{"compound": "the reaction Mo((CH3)3CN)2(N(CH3)2)2* → Mo((CH3)3CN)2(CH3NCH2)(N(CH3)2)* + H* on Si-terminated tetragonal MoSi2(112) precovered with 3.6 I per nm²", "system": "1.65 nm² cell", "method": "optB88-vdW//rev-vdW-DF2", "remark": "the same calculation in rev-vdW-DF2 missed its lab check on clean surfaces' barriers", "activation barrier from the adsorbed reactant [eV]": 1.73}
{"compound": "Ga1 N1", "system": "defect pair of B at the Ga position and a native Ga interstitial, charge 0, spin 1/2, about Cs symmetry, nucleus: Ga with 3 N at 1.93 to 1.95 Å and 1 B at 2.02 Å, 2.74 Å from the atom with the most spin", "method": "HSE06", "remark": "the isotropic part lacks core polarization", "principal ⁶⁹Ga hyperfine value (smallest in size) [MHz]": 834, "principal ⁶⁹Ga hyperfine value (middle in size) [MHz]": 835, "principal ⁶⁹Ga hyperfine value (largest in size) [MHz]": 1021}
{"compound": "O6 Pb2 Ti1 Zr1", "space_group": "R3m", "system": "Re at the Ti position", "method": "HSE06", "remark": "this charge state isn't settled", "distance from the Re atom to its nearest neighbour, O (charge 0) [Å]": 2.00, "displacement of the Re atom from the lattice site (charge 0) [Å]": 0.12, "distance from the Re atom to its nearest neighbour, O (charge -1) [Å]": 2.00, "displacement of the Re atom from the lattice site (charge -1) [Å]": 0.13}
{"compound": "reaction Ta((CH3)3CN)(N(CH3)2)(NH2)* → Ta((CH3)3CN)(HN(CH3)2)(NH)* on N-terminated ε-TaN(10-11)", "method": "RPBE//rev-vdW-DF2", "activation barrier from the adsorbed reactant [eV]": 1.53}
{"compound": "diamond cubic Si", "space_group": "Fd-3m", "system": "C on Si's site next to interstitial Cl, net spin 1 μB at charge 0 and 0 μB at charge -1, in a metastable form at charge 0", "method": "r2SCAN + one-dimensional multiphonon theory with HSE06 coupling", "remark": "it has rearranged away from the named sites; such values missed their lab check badly, and real capture can be far faster", "direct multiphonon capture cross-section at 300 K (electron capture at charge 0) [cm²]": 1.6e-16}
{"compound": "Al1 As4 In3", "space_group": "P-43m", "system": "Au at the In position, alloy with an ordered atomic arrangement", "method": "r2SCAN+rVV10 with HSE06 band edges", "highest stable charge [e]": 0.00}
{"compound": "Ti", "space_group": "P63/mmc", "system": "Cd on Ti's site at the I2 stacking fault on (0001)", "method": "r2SCAN", "remark": "this method missed its lab check; this method probably overstates the magnetism", "change in the fault energy per 1% of sites (estimated for a dilute random solution) [mJ/m²]": -26.2}
{"compound": "non-crystalline In-Ga oxide of metal composition In:Ga = 2:1", "system": "O atom (neighbours Ga at 1.85 Å (which has 4 O), In at 2.14 Å (5 O), In at 2.32 Å (6 O), In at 2.33 Å (6 O)), defect-free, melt-quenched sample 6, broadened by 1 eV, energy scale aligned to the experimental peak of ZnO", "method": "r2SCAN with a full core hole", "remark": "such values missed their lab check; a learned potential made the glass", "onset of the O K-edge absorption (where the cross-section reaches 0.25 Mb) [eV]": 532.01, "centroid of the O K-edge absorption (over 528 to 548 eV) [eV]": 538.50, "peak energy of the O K-edge absorption (1st of 2 peaks) [eV]": 533.4, "peak energy of the O K-edge absorption (2nd of 2 peaks) [eV]": 538.9}
{"compound": "clean (110)-oriented InP surface", "system": "surface In atom (bonded to 3 P, and to Ru of the adsorbate; 0.2 Å below the adsorbate-free surface's top heavy atom) beside reacted RuO4 (split into O3Ru (on In and P) and O (on In and P)), 0.68 nm⁻² coverage", "method": "r2SCAN ΔSCF on r2SCAN+rVV10 geometries", "remark": "its lab check passed, but had no case like this; its calibration, in a metal, may not carry over; other products may be lower", "core-level In 3d5/2 binding energy (from the vacuum level of the adsorbate-free surface, calibrated to one measured line) [eV]": 448.74}
{"compound": "an O vacancy with added 2 H near the interface of HfO2 on Si(001)", "system": "2.7 Å into the amorphous HfO2 from interface 1, the upper (001) face of Si against HfO2", "method": "HISS", "remark": "one site in one model; not checked against measurements", "binding energy (positive if bound) relative to 2 free H atoms (charge +1 before and after) [eV]": 4.39, "binding energy (positive if bound) relative to 2 free H atoms (charge 0 before and after) [eV]": 6.09}
{"compound": "sapphire (Al2O3)", "system": "Pd at the Al position, charge -1, spin 1, about C3 symmetry, nucleus: Pd with 6 O at 2.07 to 2.18 Å, part of the defect and with the most spin", "method": "PBEsol on HSE06 geometries", "net spin on the atom (in its Voronoi cell) [electrons]": 1.256}
{"compound": "gas-phase dissociative electron attachment e⁻ + HfCpBr2 → HfCpBr + Br⁻", "method": "CCSD(T)//ωB97X-D3(BJ)", "remark": "not checked against measurements; a ground state's spin is unsure", "thermochemical threshold energy at 0 K [eV]": 1.30}
{"compound": "a bilayer of GaSe-type Ga2SeTe (Te-Ga-Ga-Se from the bottom) on ZrSe2 in AbC BccB stacking", "system": "sites lettered from the bottom, anions in capitals, strained to a common lattice", "method": "rev-vdW-DF2", "remark": "not checked against measurements; rough, as the gap is nearly or fully closed", "valence band maximum relative to the vacuum above [eV]": -5.289, "conduction band minimum relative to the vacuum above [eV]": -5.301}
{"compound": "reaction Si3H8* → SiH3SiH2* + SiH3* on Ru/Si-terminated CsCl-type RuSi(110) precovered with 3.1 PF3 per nm²", "system": "surface cell area 0.97 nm²", "method": "rev-vdW-DF2", "remark": "the saddle has no imaginary mode on a rigid slab; the barrier may be too low, as DFT didn't follow the whole path", "Si-Si distance in the transition state (breaking bond) [Å]": 3.62, "net Bader charge on the adsorbate in the transition state [e]": 0.28, "zero-point correction to the forward barrier [eV]": -0.01}
{"compound": "Sn-alloyed polar Pca2₁ HfO2 with Sn on 6.25% of cation sites", "system": "coherent with the (111) plane of the polar phase at 0% biaxial strain, in its own most stable orientation, one SQS supercell (Hf30Sn2O64)", "method": "r2SCAN", "remark": "not checked against measurements", "theoretical band gap (counting any defect levels) [eV]": 4.46}
{"compound": "transition state for the gas-phase ligand-exchange reaction Ta(CH3)3Cl2 + GeH4 → TaH(CH3)3Cl + GeH3Cl", "system": "singlet-state reaction", "method": "ωB97X-D3(BJ)", "Ge-Cl distance (forming bond) [Å]": 2.41, "Ge-Cl Mayer bond order (forming bond)": 0.54}
{"compound": "Ir(C2H4)2(acetylacetonato) complex on Ir(211) pre-dosed with 7.7 O per nm²", "system": "1.82 nm² cell, acac: acetylacetonate", "method": "rev-vdW-DF2", "remark": "this method missed its lab check on clean surfaces; it may split as it lands", "change in adsorption energy from the clean surface (positive if weaker) [eV]": 1.04}
{"compound": "low-density a-InGaZnO4 (ρ = 5.53 g/cm³)", "system": "O atom (neighbours Ga at 2.12 Å (which has 5 O), In at 2.12 Å (6 O), In at 2.17 Å (5 O), In at 2.18 Å (4 O); 3.75 Å from the defect) at an O vacancy with one H 2.6 Å away (charge 0; as H on metal; the missing O was bonded to 4 In; the metals nearest to the vacant site are In at 2.1 Å, In at 2.2 Å, In at 2.6 Å, In at 2.7 Å and Ga at 3.6 Å)", "method": "HSE06 on r2SCAN geometries", "remark": "not checked against measurements; a learned potential made the glass; this form is never the stable one in HSE06", "isotropic ¹⁷O hyperfine coupling [MHz]": -35.7, "principal ¹⁷O hyperfine value (smallest in size) [MHz]": -25.7, "principal ¹⁷O hyperfine value (middle in size) [MHz]": -25.8, "principal ¹⁷O hyperfine value (largest in size) [MHz]": -55.7}
{"compound": "SiO2/Si(001) at 1.5% biaxial tensile strain", "system": "Si atom (bonded to 3 Si at 2.41 to 2.52 Å; 1.8 Å from the defect's centre; 8.4 Å into the Si from the interface) at a Si vacancy (charge -1; spin moment 1 μB; 7.6 Å into the Si from the interface) in a stack", "method": "r2SCAN ΔSCF on HSE06 geometries", "remark": "atoms' shifts narrowly missed their lab check; one small model of the interface; the mean of any spin-split line; the frozen core made Si's shifts 12% too large in test molecules", "core-level Si 2p binding-energy shift (relative to the same atom without the defect) [eV]": 0.07}
{"compound": "single H atom inserted into amorphous Cu60Zr40", "system": "average over structural realizations, tunnelling omitted", "method": "r2SCAN + harmonic transition-state theory", "remark": "this method missed its lab check on diffusion barriers; for H in metallic glasses such barriers are mostly above the measured ones; a learned potential made the glass; may be off by several orders of magnitude", "log10 of the diffusivity in m²/s (25 °C)": -19.4, "log10 of the diffusivity in m²/s (100 °C)": -16.8, "log10 of the diffusivity in m²/s (400 °C)": -12.1}
{"compound": "WS2", "system": "recoiling W atom, 2H polytype, bonded to 6 S, 150-atom cell at 0 K, at r2SCAN+rVV10's lattice, kicked along [-1 0.73 0.27 -0.02], 55° from pointing at a bonded neighbour, on a line that passes 0.8 Å from the W atom 3.1 Å ahead, one trajectory after a recoil of 51.4 eV", "method": "RPBE on r2SCAN geometries", "remark": "not checked against measurements", "energy stored in the relaxed damage [eV]": 13.36}
{"compound": "the gas-phase protolysis Nb(CH3O)F4 + CH3OH → Nb(CH3O)2F3 + HF", "method": "PW6B95-D3(BJ)//ωB97X-D3(BJ)", "remark": "the same calculation in ωB97M-V missed its lab check on transition metals' reaction enthalpies", "reaction enthalpy at 298 K [kJ/mol]": 13.1}
{"compound": "bare Ru(0001) surface", "system": "band of the umbrella of CH3 bonded to Si (2 modes per cell) at the reacting site after the step SiMe3* → SiMe2* + Me* (earlier: SiMe3(NMe2) dissociates at its bond to NMe2), cell area 1.0 nm²", "method": "rev-vdW-DF2", "remark": "not checked against measurements; the product may have lower forms", "infrared intensity (per cell, field normal to the surface) [km/mol]": 6.0}
{"compound": "short-circuited Ru(0001)/ZrO2(001)/Ru(0001) capacitor with a polar Pca2_1 film", "system": "8 cation planes thick, hcp Ru strained to fit the film, abrupt single-domain model, polarization counted from cubic fluorite, polarized from bottom to top, with one O moved from the film's outermost layer into the electrode at the top interface, one per 80 Å², neutral cell, planes counted from the interface that the polarization points away from", "method": "r2SCAN+rVV10", "remark": "not checked against measurements; the electrode is strained by up to 5.5%", "defect-induced band shift relative to the Fermi level in cation plane 7 [eV]": -0.31, "defect-induced band shift relative to the Fermi level in cation plane 8 [eV]": -0.17}
{"compound": "(001)-oriented monoclinic HfO2 on amorphous SiO2", "system": "Hf atom (bonded to 6 O at 2.01 to 2.23 Å; 2.2 Å from the defect's centre; 4.0 Å into the monoclinic HfO2 from the interface) at an O vacancy (charge 0; 2.5 Å into the monoclinic HfO2 from the interface) in a stack", "method": "HSE06 ΔSCF", "remark": "atoms' shifts narrowly missed their lab check; one small model of the interface; the frozen core made Hf's shifts 21% too large in test molecules", "core-level Hf 4f binding-energy shift (relative to the same atom without the defect) [eV]": -0.62}
{"compound": "amorphous In-Ga-Zn-O (In:Ga:Zn = 5:1:6)", "system": "O atom (bonded to 2 In and 1 Zn; 3.47 Å from the defect) at an O vacancy holding one H (charge -1; as H on metal; the missing O was bonded to 3 In and 1 Zn; nearest metals Zn at 1.7 Å, In at 1.9 Å, In at 2.7 Å, Zn at 3.1 Å and In at 3.2 Å)", "method": "r2SCAN", "remark": "such values missed their lab check; a learned potential made the glass; metals trap two of the electrons, and in HSE06 such forms are almost never as stable as charge +1", "quadrupole coupling C_Q of ¹⁷O [MHz]": 4.01, "field-gradient asymmetry η": 0.36}
{"compound": "Te1 Zn1", "system": "Si at the Zn position, charge state 0, optimized geometry with off-center Si, similar to an interstitial-vacancy complex", "method": "r2SCAN + T-matrix", "remark": "not checked against measurements", "lowest resonant phonon-scattering frequency (sharp or broad, from the scattering phase shifts) [THz]": 2.5}
{"compound": "InP (F-43m) with Hg on 1.56% of the In sites (3.1×10²⁰ cm⁻³)", "system": "periodic array of neutral dopants, at the undoped r2SCAN+rVV10 lattice, no spin-orbit coupling", "method": "r2SCAN", "remark": "the same calculation in HSE06 missed its lab check", "theoretical change in the band gap (undoped host with as many holes in jellium) [eV]": 0.006, "rise of the absorption edge (undoped host with as many holes in jellium) [eV]": 0.219, "optical effective mass (undoped host with as many holes in jellium) [m_e]": 0.497, "unscreened plasma energy (undoped host with as many holes in jellium) [eV]": 0.922}
{"compound": "elementary step CHCHC* → C2H2* + C* on NiAl(100) with Al termination", "method": "harmonic transition-state theory on r2SCAN+rVV10//rev-vdW-DF2", "remark": "the same calculation in rev-vdW-DF2 missed its lab check on barriers", "log10 of the forward rate constant in s⁻¹ (200 °C)": 2.7, "log10 of the forward rate constant in s⁻¹ (300 °C)": 4.5, "log10 of the forward rate constant in s⁻¹ (400 °C)": 5.7, "log10 of the backward rate constant in s⁻¹ (300 °C, per site at unit coverages)": -3.4}
{"compound": "amorphous In-Ga-Zn-O (In:Ga:Zn = 4:1:1)", "system": "O atom (bonded to 2 In and 1 Ga at 1.84 to 2.14 Å), quenched structure 7, no defects", "method": "LAK on r2SCAN geometries", "remark": "such values missed their lab check; a learned potential made the glass", "quadrupole coupling C_Q of ¹⁷O [MHz]": 4.92}
{"compound": "6-layer WSe2 in AbA BcB CaC BcB CaC AbA stacking", "system": "stacking notation starts at the bottom, capitals mark anions", "method": "LDA", "remark": "not checked against measurements", "valence band maximum relative to the vacuum above [eV]": -5.147, "conduction band minimum relative to the vacuum above [eV]": -4.201}
{"compound": "addition MoO2Cl2(g) + HF(g) → MoO(OH)Cl2F(g)", "method": "transition-state theory with Eckart tunneling on ωB97M-V//ωB97X-D3(BJ)", "remark": "not checked against measurements; may be far slower at low pressure", "log10 of the rate constant in cm³ molecule⁻¹ s⁻¹ (100 °C, high-pressure limit)": -21.6, "log10 of the rate constant in cm³ molecule⁻¹ s⁻¹ (200 °C, high-pressure limit)": -19.9, "log10 of the rate constant in cm³ molecule⁻¹ s⁻¹ (300 °C, high-pressure limit)": -18.7, "log10 of the rate constant in cm³ molecule⁻¹ s⁻¹ (400 °C, high-pressure limit)": -17.9}